Simulation summary

Formula	Case	Functional	Remark	Result
reaction Mo(CH2CHCH2)(Cp)* → Mo(CH2CHCH2)* + (Cp)* on Mo(111)	-	harmonic transition-state theory on RPBE//rev-vdW-DF2	an adsorbate's ring lies on the surface, and has nearly left its metal; DFT didn't follow the whole path	lg(k_fwd/s⁻¹) at 200 °C 2.8; lg(k_fwd/s⁻¹) at 300 °C 4.5; lg(k_fwd/s⁻¹) at 400 °C 5.7
surface reaction SiI3_ads → SiI2_ads + I_ads on tetragonal MoSi2(110) terminated by both Mo and Si atoms	-	harmonic transition-state theory on rev-vdW-DF2	this method missed its lab check on barriers	lg(k_fwd/s⁻¹) at 200 °C 10.0; lg(k_fwd/s⁻¹) at 300 °C 10.5; lg(k_fwd/s⁻¹) at 400 °C 10.9; log10 of the reverse rate constant in s⁻¹ at 300 °C, per site at unit coverages 7.8
the reaction CH3C(CH)O* → CH2C(CH)O* + H* on Al/Cu-terminated η2-CuAl(001) (axes b < c < a)	-	harmonic transition-state theory on r²SCAN+rVV10//rev-vdW-DF2	the same calculation in rev-vdW-DF2 missed its lab check on barriers	lg(k_fwd/s⁻¹) at 200 °C -1.9; lg(k_fwd/s⁻¹) at 300 °C 0.5; lg(k_fwd/s⁻¹) at 400 °C 2.2; log10 of the reverse rate constant in s⁻¹ at 300 °C, per site at unit coverages 3.0
reaction Ru(C6H6)(chd)* → Ru(cyclo[CH2CHCHCHCHCH])(C6H6)* + H* on Ru(10-15)	chd: 1,3-cyclohexadiene	harmonic transition-state theory on rev-vdW-DF2	this method missed its lab check on barriers; an adsorbate's ring lies on the surface, and has nearly left its metal; DFT didn't follow the whole path	lg(k_fwd/s⁻¹) at 200 °C 8.7; lg(k_fwd/s⁻¹) at 300 °C 9.4; lg(k_fwd/s⁻¹) at 400 °C 9.9; log10 of the reverse rate constant in s⁻¹ at 300 °C, per site at unit coverages -9.1
the reaction CCHCHCC* → CCHCHC* + C* on Rh(100)	-	harmonic transition-state theory on r²SCAN+rVV10//rev-vdW-DF2	the same calculation in rev-vdW-DF2 missed its lab check on barriers	lg(k_fwd/s⁻¹) at 200 °C 4.2; lg(k_fwd/s⁻¹) at 300 °C 5.6; lg(k_fwd/s⁻¹) at 400 °C 6.6; log10 of the reverse rate constant in s⁻¹ at 300 °C, per site at unit coverages -5.5
the reaction SiH3N(CH3)2* → SiH2N(CH3)2* + H* on Ni-terminated δ-Ni2Si(100) (axes b < a < c) precovered with 2.9 CH2CHCH2 per nm²	1.05 nm² cell	harmonic transition-state theory on r²SCAN+rVV10//rev-vdW-DF2	the same calculation in rev-vdW-DF2 missed its lab check on clean surfaces' barriers; the layer rearranges into a higher form than its reference, and a lower one may exist; it may split as it lands; may be too fast, as any rise to the separated fragments isn't counted	lg(k_fwd/s⁻¹) at 200 °C 13.0; lg(k_fwd/s⁻¹) at 300 °C 13.1; lg(k_fwd/s⁻¹) at 400 °C 13.1
Al(CH3)2Cl* dissociation to Al(CH3)2* + Cl* on the Al/Ni termination of NiAl(110), EtCp-precovered at 3.0 nm⁻²	A = 1.64 nm²	harmonic transition-state theory on RPBE//rev-vdW-DF2	it may split as it lands; getting through the layer probably has a higher barrier; may be too fast, as any rise to the separated fragments isn't counted; the reactant is unbound in this method, so this means little	lg(k_fwd/s⁻¹) at 200 °C -1.1; lg(k_fwd/s⁻¹) at 300 °C 1.1; lg(k_fwd/s⁻¹) at 400 °C 2.7
the reaction cyclo[CH2CH2CH2CH2CH2]* → cyclo[CH2CH2CH2CH2CH]* + H* on Al/Ru-terminated RuAl(110)	-	harmonic transition-state theory on RPBE//rev-vdW-DF2	the reactant is unbound in this method, so this means little	lg(k_fwd/s⁻¹) at 200 °C 4.4; lg(k_fwd/s⁻¹) at 300 °C 5.8; lg(k_fwd/s⁻¹) at 400 °C 6.9
Ir(CH2CHCH2)(CO)2(a) → Ir(CH2CHCH2)(CO)(a) + CO(a) on the iridium (100) surface	-	harmonic transition-state theory on r²SCAN+rVV10//rev-vdW-DF2	the same calculation in rev-vdW-DF2 missed its lab check on barriers	lg(k_fwd/s⁻¹) at 200 °C 12.5; lg(k_fwd/s⁻¹) at 300 °C 12.6; lg(k_fwd/s⁻¹) at 400 °C 12.6; log10 of the reverse rate constant in s⁻¹ at 300 °C, per site at unit coverages 7.0
splitting of surface-bound AlCl3 into surface-bound AlCl2 and Cl on the Al/Sc-terminated (111) face of Al3Sc already carrying 7.7 adsorbed bromine atoms per square nanometer	A = 1.16 nm²	harmonic transition-state theory on optB88-vdW//rev-vdW-DF2	the same calculation in rev-vdW-DF2 missed its lab check on clean surfaces' barriers; the saddle has no imaginary mode on a rigid slab; may be too fast, as any rise to the separated fragments isn't counted	lg(k_fwd/s⁻¹) at 200 °C -2.3; lg(k_fwd/s⁻¹) at 300 °C 0.2; lg(k_fwd/s⁻¹) at 400 °C 1.9; log10 of the unblocked reaction probability per gas-surface encounter at 300 °C (no blocking by the layer) -9.9
decomposition of surface-bound CH3C(CH2)2NH2 to surface-bound CH3C(CH)(CH2)NH2 and hydrogen adatom on Pt(111)	-	harmonic transition-state theory on optB88-vdW//rev-vdW-DF2	the same calculation in rev-vdW-DF2 missed its lab check on barriers	lg(k_fwd/s⁻¹) at 200 °C -0.3; lg(k_fwd/s⁻¹) at 300 °C 2.1; lg(k_fwd/s⁻¹) at 400 °C 3.7; log10 of the reverse rate constant in s⁻¹ at 300 °C, per site at unit coverages 7.5
the reaction Mo(NH2)(PF3)* → Mo(NH2)* + PF3* on Mo/N-terminated β-Mo2N(001)	-	harmonic transition-state theory on optB88-vdW//rev-vdW-DF2	the same calculation in rev-vdW-DF2 missed its lab check on barriers; further bonds break past the saddle	lg(k_fwd/s⁻¹) at 200 °C 8.5; lg(k_fwd/s⁻¹) at 300 °C 9.3; lg(k_fwd/s⁻¹) at 400 °C 9.8; log10 of the reverse rate constant in s⁻¹ at 300 °C, per site at unit coverages 13.1
hydrogen transfer step MeC(NiPr)2* + H2O2* → MeC(NiPr)(NHiPr)* + OOH* on Co(0001)	HiPr-amd: N,N'-diisopropylacetamidine, iPr-amd: N,N'-diisopropylacetamidinate	harmonic transition-state theory on optB88-vdW//rev-vdW-DF2	the same calculation in rev-vdW-DF2 missed its lab check on barriers; the path may rise further; only an estimate, as no saddle converged; a reactant or product has no intact minimum; further bonds break past the saddle	log10(k_f/s⁻¹) at 200 °C, per site at unit coverages 8.0; log10(k_f/s⁻¹) at 300 °C, per site at unit coverages 8.5; log10(k_f/s⁻¹) at 400 °C, per site at unit coverages 8.8
elementary step SiH3N(CH3)2* → SiH2N(CH3)2* + H* on NbSi2(10-12) (Si termination) with CH3O pre-adsorbed at 3.9 per nm²	A = 1.53 nm²	harmonic transition-state theory on optB88-vdW//rev-vdW-DF2	the same calculation in rev-vdW-DF2 missed its lab check on clean surfaces' barriers; an adsorbed state may be short-lived; the layer rearranges into a higher form than its reference, and a lower one may exist; may be too fast, as any rise to the separated fragments isn't counted	lg(k_fwd/s⁻¹) at 200 °C 11.0; lg(k_fwd/s⁻¹) at 300 °C 11.4; lg(k_fwd/s⁻¹) at 400 °C 11.7
Al(C2H5)–Cl bond-breaking step Al(C2H5)Cl* → Al(C2H5)* + Cl* on Al-terminated D023-ZrAl3(110)	-	harmonic transition-state theory on optB88-vdW//rev-vdW-DF2	the same calculation in rev-vdW-DF2 missed its lab check on barriers	lg(k_fwd/s⁻¹) at 200 °C 11.3; lg(k_fwd/s⁻¹) at 300 °C 11.6; lg(k_fwd/s⁻¹) at 400 °C 11.7; log10 of the reverse rate constant in s⁻¹ at 300 °C, per site at unit coverages 11.5
SiFCH3(ads) → SiCH3(ads) + F(ads) on CoSi2(110) with mixed Co/Si termination	-	harmonic transition-state theory on RPBE//rev-vdW-DF2	-	lg(k_fwd/s⁻¹) at 200 °C 5.8; lg(k_fwd/s⁻¹) at 300 °C 6.9; lg(k_fwd/s⁻¹) at 400 °C 7.8; log10 of the reverse rate constant in s⁻¹ at 300 °C, per site at unit coverages 4.5
the reaction Ni(iPr-dad)2* → Ni(iPr-dad)* + iPr-dad* on Ni/Si-terminated NiSi(111) precovered with 3.9 I per nm²	1.54 nm² cell, iPr-dad: 1,4-diisopropyl-1,4-diazabutadiene	harmonic transition-state theory on optB88-vdW//rev-vdW-DF2	the same calculation in rev-vdW-DF2 missed its lab check on clean surfaces' barriers; a lower path may have been missed; may be too fast, as any rise to the separated fragments isn't counted	lg(k_fwd/s⁻¹) at 200 °C 3.7; lg(k_fwd/s⁻¹) at 300 °C 5.2; lg(k_fwd/s⁻¹) at 400 °C 6.3
reaction ZrCpCl* → Zr(Cp)* + Cl* on Si-terminated ZrSi2(021) (axes c < a < b)	-	harmonic transition-state theory on r²SCAN+rVV10//rev-vdW-DF2	the same calculation in rev-vdW-DF2 missed its lab check on barriers	lg(k_fwd/s⁻¹) at 200 °C 5.5; lg(k_fwd/s⁻¹) at 300 °C 6.8; lg(k_fwd/s⁻¹) at 400 °C 7.7; log10 of the reverse rate constant in s⁻¹ at 300 °C, per site at unit coverages 4.8